Computed values

r2SCAN+rVV10 predicts that barium palladium telluride (BaPd$_2$Te$_4$) [P2$_1$/m] has a Pd–Te nearest-neighbor distance of 2.60 angstrom, a Te–Te nearest-neighbor distance of 2.82 angstrom and a Ba–Te nearest-neighbor distance of 3.45 angstrom.

r2SCAN+rVV10 gives C$_{15}$H$_{11}$FN$_2$O$_3$S [P$\bar{1}$] a H–N nearest-neighbor distance of 1.01 angstrom, a C–H nearest-neighbor distance of 1.08 angstrom, a C–N nearest-neighbor distance of 1.33 angstrom, a C–F nearest-neighbor distance of 1.34 angstrom, a C–C nearest-neighbor distance of 1.36 angstrom and a C–O nearest-neighbor distance of 1.41 angstrom.

r2SCAN+rVV10 gives rubidium sodium dysprosium chloride (Rb$_2$NaDyCl$_6$) [Fm$\bar{3}$m] a Dy–Cl nearest-neighbor distance of 2.60 angstrom, a Na–Cl nearest-neighbor distance of 2.66 angstrom and a Rb–Cl nearest-neighbor distance of 3.72 angstrom.

DFT-r2SCAN predicts that yttrium cobalt rhodium boride (YCo$_2$RhB$_2$) [Cmmm] has a Co–B nearest-neighbor distance of 2.07 angstrom, a Rh–B nearest-neighbor distance of 2.21 angstrom and an Y–B nearest-neighbor distance of 2.91 angstrom.

r2SCAN+rVV10 gives AlCl2F [Immm] an Al–F nearest-neighbor distance of 1.81 angstrom and an Al–Cl nearest-neighbor distance of 2.31 angstrom.

DFT-r2SCAN predicts that intermetallic Ce$_2$Co$_{15}$Al$_2$ [R$\bar{3}$m] has a Co–Co nearest-neighbor distance of 2.36 angstrom, a Co–Al nearest-neighbor distance of 2.52 angstrom and a Ce–Co nearest-neighbor distance of 2.85 angstrom.

DFT-r2SCAN gives intermetallic Ca$_2$InSn [P4/mmm] a Ca–Sn nearest-neighbor distance of 3.31 angstrom and a Ca–In nearest-neighbor distance of 3.34 angstrom.

DFT-r2SCAN predicts that intermetallic Y$_2$NiIn$_8$ [P4/mmm] has a Ni–In nearest-neighbor distance of 2.72 angstrom, an In–In nearest-neighbor distance of 2.90 angstrom and an Y–In nearest-neighbor distance of 3.22 angstrom.

r2SCAN+rVV10 predicts that intermetallic Ba$_2$GaBi$_5$ [I4mm] has a Ga–Bi nearest-neighbor distance of 3.06 angstrom and a Ba–Bi nearest-neighbor distance of 3.70 angstrom.

DFT-r2SCAN predicts that intermetallic NbV$_3$Mn$_4$ [Pmmm] has a V–Mn nearest-neighbor distance of 2.56 angstrom and a Nb–Mn nearest-neighbor distance of 2.61 angstrom.

DFT-r2SCAN predicts that titanium nickel platinum germanide (Ti$_2$NiPtGe$_2$) [Pm] has a Ni–Ge nearest-neighbor distance of 2.41 angstrom, a Ti–Ni nearest-neighbor distance of 2.41 angstrom and a Ti–Pt nearest-neighbor distance of 2.53 angstrom.

DFT-r2SCAN gives intermetallic TaFe$_4$ [I4/m] a Fe–Fe nearest-neighbor distance of 2.49 angstrom and a Ta–Fe nearest-neighbor distance of 2.61 angstrom.

r2SCAN+rVV10 gives C$_{14}$H$_{14}$Br$_4$O$_5$ [P$\bar{1}$] a H–O nearest-neighbor distance of 0.97 angstrom, a C–H nearest-neighbor distance of 1.08 angstrom, a C–O nearest-neighbor distance of 1.34 angstrom, a C–C nearest-neighbor distance of 1.38 angstrom and a C–Br nearest-neighbor distance of 1.89 angstrom.

DFT-r2SCAN gives CsNO$_2$ [P3$_1$21] a N–O nearest-neighbor distance of 1.26 angstrom and a Cs–O nearest-neighbor distance of 3.09 angstrom.

DFT-r2SCAN predicts that intermetallic Ni$_5$RhPt$_6$ [Immm] has a Ni–Pt nearest-neighbor distance of 2.59 angstrom and a Ni–Rh nearest-neighbor distance of 2.67 angstrom.

r2SCAN+rVV10 predicts that inverse perovskite AuK$_3$O has a K–O nearest-neighbor distance of 2.59 angstrom and a K–Au nearest-neighbor distance of 3.66 angstrom.

DFT-r2SCAN predicts that radium cobalt nitride (Ra$_3$CoN$_3$) [P6$_3$/m] has a Co–N nearest-neighbor distance of 1.76 angstrom and a Ra–N nearest-neighbor distance of 2.86 angstrom.

DFT-r2SCAN gives CaMg30NbO32 [P4/mmm] a Mg–O nearest-neighbor distance of 2.00 angstrom, a Ca–O nearest-neighbor distance of 2.13 angstrom and a Nb–O nearest-neighbor distance of 2.14 angstrom.

DFT-r2SCAN gives yttrium iridium gallium germanide (Y$_3$IrGa$_3$Ge$_2$) [P$\bar{6}$2m] an Ir–Ga nearest-neighbor distance of 2.64 angstrom, a Ga–Ge nearest-neighbor distance of 2.75 angstrom and an Y–Ir nearest-neighbor distance of 2.87 angstrom.

DFT-r2SCAN predicts that intermetallic In$_7$Sn$_5$Bi [Cm] has an In–In nearest-neighbor distance of 2.97 angstrom, an In–Sn nearest-neighbor distance of 2.99 angstrom, a Sn–Sn nearest-neighbor distance of 3.00 angstrom and a Sn–Bi nearest-neighbor distance of 3.14 angstrom.

r2SCAN+U predicts that Rb2Co[B6O7(OH)6]2·4H2O [P-1] has a H–O nearest-neighbor distance of 0.97 angstrom, a B–O nearest-neighbor distance of 1.35 angstrom, a Co–O nearest-neighbor distance of 2.09 angstrom and a Rb–O nearest-neighbor distance of 2.85 angstrom.

DFT-r2SCAN gives ScHfZr2P4 [P2/m] a Hf–P nearest-neighbor distance of 2.62 angstrom, a Sc–P nearest-neighbor distance of 2.63 angstrom and a Zr–P nearest-neighbor distance of 2.65 angstrom.

DFT-r2SCAN predicts that Ir$_5$Mg$_2$SiB$_2$ [P4/mbm] has an Ir–B nearest-neighbor distance of 2.17 angstrom, an Ir–Si nearest-neighbor distance of 2.52 angstrom and a Mg–B nearest-neighbor distance of 2.63 angstrom.

DFT-r2SCAN gives strontium calcium neptunium nitride (SrCa$_2$NpN$_4$) [Imma] a Np–N nearest-neighbor distance of 1.99 angstrom, a Ca–N nearest-neighbor distance of 2.48 angstrom and a Sr–N nearest-neighbor distance of 2.56 angstrom.

r2SCAN+rVV10 gives Cu$_2$CsBr$_2$Cl [Cmcm] a Cu–Cl nearest-neighbor distance of 2.40 angstrom, a Cu–Br nearest-neighbor distance of 2.43 angstrom and a Cs–Br nearest-neighbor distance of 3.58 angstrom.

DFT-r2SCAN predicts that intermetallic CaMgPt$_2$Ga$_2$ [P$\bar{3}$m1] has a Pt–Ga nearest-neighbor distance of 2.51 angstrom, a Mg–Pt nearest-neighbor distance of 2.85 angstrom and a Ca–Ga nearest-neighbor distance of 3.25 angstrom.

DFT-r2SCAN gives palladium bismuth antimonide (Pd$_8$Bi$_2$Sb) [Immm] a Pd–Sb nearest-neighbor distance of 2.79 angstrom, a Pd–Pd nearest-neighbor distance of 2.81 angstrom and a Pd–Bi nearest-neighbor distance of 2.82 angstrom.

r2SCAN+rVV10 predicts that lead indium gallium bromide (PbIn$_2$GaBr$_5$) [Cmc2$_1$] has a Ga–Br nearest-neighbor distance of 2.88 angstrom, an In–Br nearest-neighbor distance of 2.93 angstrom and a Pb–Br nearest-neighbor distance of 2.95 angstrom.

r2SCAN+rVV10 gives zirconium telluride (Zr$_5$Te$_8$) [C2/m] a Zr–Te nearest-neighbor distance of 2.86 angstrom.

DFT-r2SCAN gives intermetallic Mg$_3$CuAg$_2$ [P4/mmm] a Mg–Cu nearest-neighbor distance of 2.73 angstrom and a Mg–Ag nearest-neighbor distance of 2.85 angstrom.

r2SCAN+rVV10 predicts that Pd(SO$_4$)$_2$·2H$_2$O [P2$_1$/c] has a H–O nearest-neighbor distance of 1.00 angstrom, a S–O nearest-neighbor distance of 1.44 angstrom and a Pd–O nearest-neighbor distance of 1.99 angstrom.

r2SCAN+rVV10 predicts that C2H6K3O8P [P-1] has a H–O nearest-neighbor distance of 0.97 angstrom, a H–C nearest-neighbor distance of 1.09 angstrom, a C–O nearest-neighbor distance of 1.26 angstrom, a P–O nearest-neighbor distance of 1.51 angstrom and a K–O nearest-neighbor distance of 2.68 angstrom.